Crystal; Symmetry; Case; Functional; Result
tetragonal nickel aluminum silicide Ni₃Al₂Si₃; P4/nmm; (103) face, no spin; r²SCAN; work function 4.5 eV
tetragonal AlZr₂SiSe₂; P4̄m2; -; r²SCAN; formation energy per atom -1.1 eV per atom